Task: estimate the PBEsol result for a CuInP2S6-type monolayer of CuInP2Se6 (at -1% biaxial strain, in a form with no polar shift, on the polar form's lattice) (remark: not checked against measurements).
Answer: total energy referenced to the polar configuration 36.06 meV per 10-atom cell